First-principles data

Compound & Symmetry & System & Theory & Average distance between the defect B atom and 2 neighboring O atoms [angstrom] \\
\hline
α-quartz SiO2 & P3221 & B on Si's site next to S on O's site, charge +2, C1 symmetry & HSE06 at r2SCAN's lattice & 1.329 \\